Crystal	Space group	Case	Method	Remark	⁶⁹Ga isotropic hyperfine coupling [MHz]	Ga-69 dipolar hyperfine constant A_dip (A∥ = A_iso + 2A_dip) [MHz]
β-gallia	C2/m	O–Ge complex (O_i–Ge_Ga), charge 0, spin 1/2, on the Ga site with 4 O at a mean 1.84 Å, about C1 symmetry, nucleus: Ga with 4 O at 1.83 to 1.86 Å, 2.64 Å from the atom with the most spin	DD-PBE0 on HSE06 geometries	this charge is never the stable one; the isotropic part lacks core polarization	-36.7	-0.69
gallium(III) nitride	-	Mn–Mg complex (Mn_Ga–Mg_Ga), charge -1, spin 2, about Cs symmetry, nucleus: Ga with 4 N at 1.93 to 1.95 Å, 3.18 Å from the atom with the most spin, mean of 2 alike	r2SCAN on HSE06 geometries	the isotropic part lacks core polarization; in a test radical the isotropic part was over 25% off the all-electron value	17.1	0.87